DFT results

TaTi3C4 (Cmmm), neutral carbon vacancy defect (Vac(C)) (next to 1 Ta and 5 Ti), relative to the pure elements, supercell of 48 atoms
functional: PET-MAD-S 1.6 (machine-learned potential)
formation energy: 0.8 eV